Computed values

Antisite mixing between the sublattices of PtAl (space group P2$_1$3) (long-range order parameter 0.00, where 1 is ordered and 0 random) was studied in DFT (PBEsol) (remark: the lattice partly rebuilt itself on relaxing; a cell changed shape, which a film might not allow; not fully relaxed), where its density of states at the Fermi level equals 0.32 states/(eV atom) and its energy above the perfect crystal equals 0.270 eV/atom.
A freestanding 1.28-nm-thick (100)-oriented thin film of nickel monosilicide (NiSi) (space group Pnma) (20 atomic layers, both faces Si-terminated and cut 0.87 Å above the next Ni layer, with 5.4 N atoms/nm² adsorbed in an ordered layer on the top face) was studied in RPBE on rescaled r²SCAN geometries (remark: partly reconstructed from the ideal cut; functionals differ widely on its moments), where its density of states at the Fermi level (per atom of the conductor) equals 0.504 states/(eV atom).
Randomly placed Mg atoms on Rh sites in Rh (space group Fm-3m) (2.9 per 100 lattice sites) was studied in DFT (PBEsol), where its density of states at the Fermi level equals 1.2 states/(eV atom).
Randomly distributed substitutional Hf on Mo sites in molybdenum (Mo) (space group Im$\bar{3}$m) (3.0 per 100 lattice sites) was studied in r²SCAN on PBEsol geometries, where its density of states at the Fermi level equals 0.48 states/(eV atom).